crystal  case  functional  remark  result
am-SiO2 with a surface OH concentration of 4.1 per nm²  N atom (in C2H8NOSi; bonded to 2 C and Si) of the adsorbed product of the step O-SiH(NMe2)2* + H2O → O-SiH(NMe2)(OH)* + HNMe2 (earlier: SiH(NMe2)3 binds at O-H and loses NMe2 as HNMe2), coverage 0.69 per nm²  r2SCAN ΔSCF on r2SCAN+rVV10 geometries  its lab check passed, but had no case like this; one small patch, and a learned potential made the glass; the surface is metastable, as it has a lower form; the product may have lower forms  core-level N 1s binding energy (from the vacuum level of the adsorbate-free surface, calibrated to one measured line) 404.17 eV
AlN(0001) with 0.75 ML NH2 and 0.25 ML NH3 together capping every top Al atom  surface N atom (bonded to 4 Al; 2.5 Å below the surface's top heavy atom; one of 12 alike)  HSE06 ΔSCF on r2SCAN+rVV10 geometries  its lab check passed, but had no case like this; the slab has an unscreened polarization field  core-level N 1s binding energy (from the vacuum level, calibrated to one measured line) 400.55 eV
amorphous Si3N4 with 4.3 NH2 and 4.3 NH per nm²  surface N atom (bonded to N and 2 Si; 3.0 Å below the adsorbate-free surface's top heavy atom) beside reacted F2 (split into 2 × F (on Si)), coverage 0.86 per nm²  r2SCAN ΔSCF on r2SCAN+rVV10 geometries  its lab check passed, but had no case like this; one small patch, and a learned potential made the glass; the surface is metastable, as it has a lower form; other products may be lower  core-level N 1s binding energy (from the vacuum level of the adsorbate-free surface, calibrated to one measured line) 401.95 eV; core-level N 1s binding-energy shift (relative to the substrate's own line) 0.93 eV; initial-state part of the N 1s shift (relative to the substrate's own line) 0.82 eV; final-state (screening) part of the N 1s shift (relative to the substrate's own line) 0.11 eV
bare Si(100) slab with p(2×2) dimer buckling  N atom (in C8H24N4Ta; bonded to 2 C and Ta, and to Si of the surface) of reacted Ta(NMe2)5 (split into C6H18N3Ta (on Si) and 2 × C2H6N (on Si)), coverage 0.85 per nm²  r2SCAN ΔSCF on r2SCAN+rVV10 geometries  its lab check passed, but had no case like this; other products may be lower  core-level N 1s binding energy (from the vacuum level of the adsorbate-free surface, calibrated to one measured line) 404.10 eV
bare Cu(111) surface  N atom (bonded to 3 Si, and to Cu of the surface) of intact adsorbed trisilylamine, coverage 1.14 per nm²  RPBE ΔSCF on r2SCAN+rVV10 geometries  its lab check passed, but had no case like this  core-level N 1s binding energy (from the Fermi level, calibrated to one measured line) 397.82 eV
am-Al2O3 with a surface OH concentration of 7.2 per nm²  N atom (bonded to 2 C and Si, and to Al of the surface) of intact adsorbed SiH3(NEt2), coverage 0.90 per nm²  PBEsol ΔSCF on r2SCAN+rVV10 geometries  its lab check passed, but had no case like this; one small patch, and a learned potential made the glass; the surface is metastable, as it has a lower form  core-level N 1s binding energy (from the vacuum level of the adsorbate-free surface, calibrated to one measured line) 404.89 eV
clean (110) face of TiO2 in the rutile structure  N atom (in C6H18HfN3; bonded to 2 C and Hf; N-C 1.45 Å, N-Hf 2.04 Å) of the adsorbed product of the step Hf(NMe2)4 → Hf(NMe2)3* + NMe2*, coverage 0.87 per nm²  r2SCAN ΔSCF on r2SCAN+rVV10 geometries  its lab check passed, but had no case like this; the product may have lower forms  core-level N 1s binding energy (from the vacuum level of the adsorbate-free surface, calibrated to one measured line) 403.39 eV
pristine TiN(100)  surface N atom (bonded to 5 Ti, and to Si of the adsorbate; 0.3 Å above the adsorbate-free surface's top heavy atom) beside intact adsorbed SiCl4, coverage 0.86 per nm²  r2SCAN ΔSCF on r2SCAN+rVV10 geometries  its lab check passed, but had no case like this; at best metastable, as a reacted form is lower  core-level N 1s binding energy (from the Fermi level, calibrated to one measured line) 397.65 eV; core-level N 1s binding-energy shift (relative to the substrate's own line) 0.44 eV; initial-state part of the N 1s shift (relative to the substrate's own line) 0.10 eV; final-state (screening) part of the N 1s shift (relative to the substrate's own line) 0.34 eV
Ru(0001) with 1 ML of H in fcc sites  N atom (in C6H19N2Si, which has no bond to the surface; bonded to 2 C and Si) of reacted SiMe2(NMe2)2 (turned into C6H19N2Si (with H from the slab, with no bond to the surface)), coverage 0.99 per nm²  r2SCAN ΔSCF on r2SCAN+rVV10 geometries  its lab check passed, but had no case like this; other products may be lower; the hole is probably overscreened in this small cell; a charge-transfer final state, so the main line may lie higher  core-level N 1s binding energy (from the Fermi level, calibrated to one measured line) 400.41 eV
pristine NiAl(110)  N atom (bonded to 2 C and Zr; one of 2 alike) of intact adsorbed Zr(NMe2)4, coverage 1.08 per nm²  RPBE ΔSCF on r2SCAN+rVV10 geometries  its lab check passed, but had no case like this; the hole is probably overscreened in this small cell  core-level N 1s binding energy (from the Fermi level, calibrated to one measured line) 398.09 eV
monoclinic HfO2(010) sandwiched between TiN(001) electrodes with an excess of 7.5 O atoms/nm²  N atom (bonded to 6 Ti at 2.07 to 2.25 Å; 4.4 Å into the electrode from the electrode's outer plane) in a stack  r2SCAN ΔSCF  atoms' shifts narrowly missed their lab check; one small model of the interface  core-level N 1s binding energy (from the Fermi level, calibrated to one measured line) 397.05 eV; core-level N 1s binding-energy shift (relative to the mean line inside the electrode) -0.01 eV
Ir(111) surface with a 1/4 ML (2×2) oxygen overlayer in fcc hollow sites  N atom (bonded to 2 C and Zr, and to Ir of the surface; one of 2 alike) of intact adsorbed Zr(NMe2)4, coverage 0.98 per nm²  PBEsol ΔSCF on r2SCAN+rVV10 geometries  its lab check passed, but had no case like this  core-level N 1s binding energy (from the Fermi level, calibrated to one measured line) 397.98 eV